NiUO4 (space group I41md); r2SCAN+U; formation energy per atom -2.63 eV atom⁻¹
Fe7Co8Sn (space group R-3m); r2SCAN; formation energy per atom -0.17 eV atom⁻¹
Ti2Ga2N (space group P63/mmc); r2SCAN; formation energy per atom -1.03 eV atom⁻¹
YSnVS5 (space group C2/m); r2SCAN+rVV10; formation energy per atom -1.26 eV atom⁻¹
Ti4O3N2 (space group C2/m); r2SCAN; formation energy per atom -2.61 eV atom⁻¹
La6VN (space group Cmcm); r2SCAN; formation energy per atom -0.35 eV atom⁻¹
MnTa3V8N6 (space group Cm); r2SCAN; formation energy per atom -0.97 eV atom⁻¹
Cd2Sc2O5 (space group P-3m1); r2SCAN; formation energy per atom -2.58 eV atom⁻¹
GeS2 (space group F222); HSE06; formation energy per atom -0.38 eV atom⁻¹ [measured: GeS2 (phase not stated): formation enthalpy -125.4 kJ/mol, or -0.4332 eV/atom (298 K)]
V4Pd3Cu (space group C222); r2SCAN; formation energy per atom -0.11 eV atom⁻¹
HfMo4C5 (space group R-3m); PBEsol; formation energy per atom -0.34 eV atom⁻¹
CoMoF7 (space group P2_1/c); r2SCAN+U+rVV10; formation energy per atom -2.50 eV atom⁻¹
Cu3WO5 (space group Pc); r2SCAN+U; formation energy per atom -1.30 eV atom⁻¹
Mn3CoRu4 (space group P-3m1); r2SCAN; formation energy per atom 0.05 eV atom⁻¹
Mg2WH8 (space group I-42m); r2SCANh; formation energy per atom -0.20 eV atom⁻¹
YFe3Si2 (space group P6_3/mmc); r2SCAN; formation energy per atom -0.49 eV atom⁻¹
SrLa2NiTe5 (space group P2_1/m); r2SCAN; formation energy per atom -1.42 eV atom⁻¹
AuV3O6 (space group Pmn2_1); r2SCAN+U; formation energy per atom -2.18 eV atom⁻¹
Y2IrO5 (space group Pnma); r2SCAN; formation energy per atom -2.61 eV atom⁻¹
NdYFe2B2 (space group P4mm); r2SCAN; formation energy per atom -0.28 eV atom⁻¹
Sn2GeO4 (space group Cc); r2SCAN+rVV10; formation energy per atom -1.51 eV atom⁻¹
AgAuRu2Se5 (space group Pc); r2SCAN+rVV10; formation energy per atom -0.34 eV atom⁻¹
Sb2SiTe5 (space group P2/m); r2SCAN+rVV10; formation energy per atom -0.08 eV atom⁻¹
Li3NbO4 (lithium orthoniobate) (space group P4_122); r2SCAN; formation energy per atom -2.62 eV atom⁻¹